C<sub>5</sub>H<sub>6</sub>ClCrNO<sub>3</sub> (Cc, monoclinic) by r2SCAN+rVV10 -> electrons per atom (filled shells, C 2p) 2.8, band centre from the valence band top (filled shells, C 2p) -4.13 eV, electrons per atom (filled shells, O 2p) 4.6, band centre from the valence band top (filled shells, O 2p) -1.74 eV, electrons per atom (filled shells, Cl 3p) 5.4, band centre from the valence band top (filled shells, Cl 3p) -1.47 eV
RhInSn (I4/mmm) by r²SCAN -> electrons per atom (filled shells, Sn 5s) 1.3, band centre from the Fermi level (filled shells, Sn 5s) -7.75 eV, electrons per atom (filled shells, Sn 5p) 2.4, band centre from the Fermi level (filled shells, Sn 5p) -3.52 eV